Calculated properties

Crystal & Space group & Theory & Result \\
\hline
Sc5CBi2Sb & P4/mmm & r²SCAN & interband ε2 (0.5 eV) 32; interband ε2 (0.75 eV) 22; interband ε2 (1 eV) 18; interband ε2 (1.25 eV) 13; interband ε2 (1.5 eV) 12; interband ε2 (2 eV) 12 \\
Hg2PaCl5 & I4/mmm & r2SCAN+rVV10 & interband ε2 (3 eV) 0.10; interband ε2 (5 eV) 0.97 \\
BaMgPd2 & Pmmn & r²SCAN & interband ε2 (0.5 eV) 32; interband ε2 (0.75 eV) 33; interband ε2 (1 eV) 22; interband ε2 (1.25 eV) 18; interband ε2 (1.5 eV) 17; interband ε2 (2 eV) 10 \\
κ-Hf9Mo4B & - & r²SCAN & interband ε2 (0.5 eV) 75; interband ε2 (0.75 eV) 52; interband ε2 (1 eV) 46; interband ε2 (1.25 eV) 35; interband ε2 (1.5 eV) 32; interband ε2 (2 eV) 26 \\
Sr2Ni2AsP & P-6m2 & r²SCAN & interband ε2 (3 eV) 5.1; interband ε2 (5 eV) 4.5 \\
TaCoRuIr & Pmmm & r²SCAN & interband ε2 (3 eV) 32; interband ε2 (5 eV) 12 \\
ScRu3Ga4 & Pmma & r²SCAN & interband ε2 (0.5 eV) 28; interband ε2 (0.75 eV) 31; interband ε2 (1 eV) 27; interband ε2 (1.25 eV) 21; interband ε2 (1.5 eV) 21; interband ε2 (2 eV) 22 \\
Ba2Au7Zn & P-4m2 & r²SCAN & interband ε2 (3 eV) 7.5; interband ε2 (5 eV) 5.0 \\
Rh6InGa5 & Cmmm & r²SCAN & interband ε2 (0.5 eV) 12; interband ε2 (0.75 eV) 19; interband ε2 (1 eV) 20; interband ε2 (1.25 eV) 18; interband ε2 (1.5 eV) 17; interband ε2 (2 eV) 14 \\
YZr2N3 & I4/mmm & r²SCAN & interband ε2 (0.5 eV) 65; interband ε2 (0.75 eV) 15; interband ε2 (1 eV) 6.4; interband ε2 (1.25 eV) 2.5; interband ε2 (1.5 eV) 3.0; interband ε2 (2 eV) 1.1 \\
VMoB2 & Pmc21 & r²SCAN & interband ε2 (0.5 eV) 89; interband ε2 (0.75 eV) 46; interband ε2 (1 eV) 32; interband ε2 (1.25 eV) 26; interband ε2 (1.5 eV) 23; interband ε2 (2 eV) 19 \\
W3Mo & Fm-3m & r²SCAN & interband ε2 (3 eV) 22; interband ε2 (5 eV) 24 \\
Y2BiAs & R-3m & r2SCAN+rVV10 & interband ε2 (0.5 eV) 4.1; interband ε2 (0.75 eV) 6.5; interband ε2 (1 eV) 10; interband ε2 (1.25 eV) 13; interband ε2 (1.5 eV) 13; interband ε2 (2 eV) 9.9 \\
SmCo2Ge2 & I4/mmm & r²SCAN & interband ε2 (3 eV) 10; interband ε2 (5 eV) 9.9 \\
SrZn2Bi2 & I4/mmm & r2SCAN+rVV10 & interband ε2 (3 eV) 15; interband ε2 (5 eV) 5.4 \\
Ca3Pt4Ge4 & Immm & r²SCAN & interband ε2 (3 eV) 11; interband ε2 (5 eV) 6.4 \\
Ca3PtAl3 & C2/m & r²SCAN & interband ε2 (0.5 eV) 57; interband ε2 (0.75 eV) 37; interband ε2 (1 eV) 28; interband ε2 (1.25 eV) 21; interband ε2 (1.5 eV) 23; interband ε2 (2 eV) 12 \\
LaMg9Al3 & C2/m & r²SCAN & interband ε2 (3 eV) 9.1; interband ε2 (5 eV) 2.2 \\
La2NSe & R-3m & r²SCAN & interband ε2 (3 eV) 4.2; interband ε2 (5 eV) 7.4 \\
MnNi2Cu & P4/mmm & r²SCAN & interband ε2 (3 eV) 13; interband ε2 (5 eV) 7.6 \\
Y3PtAl3Sn2 & P-62m & r²SCAN & interband ε2 (0.5 eV) 24; interband ε2 (0.75 eV) 11; interband ε2 (1 eV) 11; interband ε2 (1.25 eV) 16; interband ε2 (1.5 eV) 19; interband ε2 (2 eV) 22 \\
Au2Bi & I4/mmm & r²SCAN & interband ε2 (0.5 eV) 24; interband ε2 (0.75 eV) 24; interband ε2 (1 eV) 38; interband ε2 (1.25 eV) 49; interband ε2 (1.5 eV) 45; interband ε2 (2 eV) 40 \\
Sc2HfPt9 & P4/mmm & r²SCAN & interband ε2 (0.5 eV) 15; interband ε2 (0.75 eV) 23; interband ε2 (1 eV) 17; interband ε2 (1.25 eV) 19; interband ε2 (1.5 eV) 19; interband ε2 (2 eV) 34 \\
Hf3C2N & Immm & r²SCAN & interband ε2 (0.5 eV) 9.7; interband ε2 (0.75 eV) 5.3; interband ε2 (1 eV) 3.8; interband ε2 (1.25 eV) 2.8; interband ε2 (1.5 eV) 5.2; interband ε2 (2 eV) 4.8 \\